{"compound": "FeIr", "space_group": "P4/mmm", "method": "DFT (PBE)", "magnetization M [μB per atom]": 0.0}
{"compound": "MoI3", "space_group": "P63/mcm", "method": "r2SCAN+U+rVV10", "maximum on-site magnetic moment [Bohr magnetons]": 2.47, "spontaneous magnetization [T]": 0.00, "E(lowest non-FM order) − E(FM) [meV per magnetic atom]": -91.7}
{"compound": "Ti2O3(SO4)", "space_group": "Cccm", "method": "HSE06 hybrid DFT", "magnetization M [μB per atom]": 0.0}
{"compound": "NaTlO2", "space_group": "R-3m", "method": "HSE06 hybrid DFT", "calculated band gap [eV]": 1.9}
{"compound": "EuLuAgTe3", "space_group": "Cmcm", "method": "r2SCAN+rVV10", "bulk modulus [GPa]": 44}
{"compound": "ZnSiTe3", "space_group": "C2/m", "method": "vdW-DF3-opt2", "E_f [eV/atom]": -0.1}
{"compound": "FeRhO3", "space_group": "R-3", "method": "r2SCAN+rVV10", "ρ [g/cm^3]": 6.66, "decomposition energy (negative if stable) [meV atom⁻¹]": 59, "cohesive energy [eV/atom]": 5.14}
{"compound": "CsNbCl3", "space_group": "P63/mmc", "method": "r2SCAN meta-GGA", "ρ [g/cm^3]": 3.88, "decomposition energy (negative if stable) [meV atom⁻¹]": 81, "cohesive energy [eV/atom]": 3.95}